Simulation summary

Sc4Ag2MgCu (Amm2), 1 + 1 superlattice by r²SCAN => mean separation ⟨d⟩ between copper and its 14 closest neighbors 3.166 Å